DFT results

Formula & Symmetry & Method & Polycrystalline P-wave velocity [km/s] & Polycrystalline transverse sound velocity [km/s] & θ$_{D}$ from elastic constants [K] \\
\hline
MgHgZnCdTe$_{4}$ & No. 8 & DFT (PBEsol) & 3.220 & 1.575 & 165.2 \\